At the rev-vdW-DF2 level, Sb2CoAlO6 (space group Pmm2) (remark: doubtful: the gap is so narrow that the bands may be inverted) shows a hole mass (harmonic mean over directions) of 1.625 m_e.

According to GLLB-SC, S1 Se2 Te1 Zn4 (space group P3m1, No. 156) (+2.4% biaxial strain in the (0001) plane, other dimensions held) has a hole mass (harmonic mean over directions) of 0.303 m_e.

At the LAK level, HfWO5 (space group Pmn21) (remark: doubtful) shows a hole mass (harmonic mean over directions) of 2.409 m_e.

At the r²SCAN level, a two-dimensional (2D) nanosheet of Ga1 In1 Se2 (-1.5% biaxial strain in its plane) shows a hole mass (harmonic mean over directions) of 0.339 m_e, an energy relative to the unstrained cell of 4.308 meV/atom and a mean in-plane stress, positive in tension of -1.338 N/m.